DFT results

* pristine RuAl (110) facet, Cl atom (in ClSi; bonded to Si) of reacted SiCl2 (split into ClSi (on Al and Ru) and Cl (on Al and Ru)), at a coverage of 1.00/nm²: r2SCAN on r2SCAN+rVV10 geometries (remark: other products may be lower) net Bader charge of the chlorine atom in the ground state -0.74 e, Bader atomic charge q(Cl) in the core-hole final state, hole charge counted -0.08 e, extra electrons in the adsorbate's Bader volumes with the core hole relative to the ground state (overestimate of charge transfer) 0.89
* gaseous Si(OtBu), name: (tert-butoxo)silicon: ωB97M-V without VV10//ωB97X-D3(BJ) (remark: not checked against measurements) isotropic static electronic polarizability 13.7 Å^3